Crystal, Space group, Theory, Magnetization M [μB/atom]
CeRuTe, F4̄3m, r²SCAN, 0.00